{"compound": "Ge3 Ni2 Zr1", "space_group": "I4/mmm", "method": "r²SCAN", "formation energy per atom [eV/atom]": -0.5}